formula & case & theory & Ge partial atomic charge (Hirshfeld) [e] & O partial atomic charge (Hirshfeld) [e] & Hirshfeld charge per I atom [e] & integrated spin density on the Ge atom (Hirshfeld partitioning) & integrated spin density on the O atom (Hirshfeld partitioning) & Hirshfeld spin population on each I atom \\
\hline
gaseous GeOI2⁻ & doublet, anion of: diiodooxogermanium & ωB97X-D3(BJ) & 0.15 & -0.53 & -0.31 & 0.40 & 0.23 & 0.19 \\